DFT results

1. SrYAgSe3 (Cmcm): GGA-PBEsol formation energy -1.53 eV/atom
2. MgZn3Ge2O8 (R-3m): WC formation energy -1.89 eV/atom